DFT results

When iridium on a hafnium site at an I2-type (0001) stacking fault in hafnium metal (Hf) [No. 194] is calculated with PBEsol on r2SCAN geometries (remark: not checked against measurements; a lower structure may be missing), the segregation energy at the site closest to the fault plane (negative = bound) is -0.072 eV and the E_seg at the most stable site near the fault, negative for binding is -0.196 eV. When Mo solute atom at an Pt lattice site, coherent TB on (111), in platinum (Pt) [No. 225] is calculated with PBEsol on r2SCAN geometries (remark: not checked against measurements; the reference site may not be converged), the segregation energy at the site closest to the fault plane (negative = bound) is -0.061 eV. We ran BEEF-vdW on rescaled rev-vdW-DF2 geometries on titanium replacing one cobalt atom in the outermost layer of the (110) surface of CoSi2 terminated by cobalt and silicon (remark: the same calculation in rev-vdW-DF2 missed its lab check on pure metals; reference state: metastable, as the impurity lies lower away from the site) and found that its ΔE_seg (this site minus the equivalent site at 3.8 Å depth) is -1.53 eV. We ran DFT (r2SCAN) on substitutional Hf on the Zr site at the coherent (111) twin boundary with the mirror plane on the cation layer in zirconium(III) nitride (ZrN) [No. 225] (remark: not checked against measurements) and found that its segregation energy at the site closest to the fault plane (negative = bound) is 0.115 eV, its E_seg at the most stable site near the fault, negative for binding is -0.064 eV and its change in fault energy per 1% of sites, estimated for a dilute random solid solution is -0.9 mJ/m².